- IrSi in P21/c, (010) surface, 15.9 Å film: HSE06 density of states within about 0.2 eV of the Fermi energy 0.144 states/eV per atom